Simulation summary

We ran WC on Be₂SiGeP₃Sb in P1, triclinic (remark: doubtful: it includes the strain energy of another functional's geometry) and found that its energy of mixing ΔE_mix (reference states: Be₂Ge₂P₃Sb and Be₂Si₂P₃Sb, both in space group C2) is 0.345 meV/atom.